Calculated properties

HSE06 run on Sn2Ge2SeS5 (P21) (remark: doubtful: it includes the strain energy of another functional's geometry) finished: energy of mixing from SnGeSe3 and SnGeS3 in the P21/c structure = 1.427 meV/atom
r2SCAN-L run on Sn4Ge4Se7S5 (P1, #1) (remark: doubtful: it includes the strain energy of another functional's geometry) finished: energy of mixing from SnGeSe3 and SnGeS3 in the P21/c structure = 5.293 meV/atom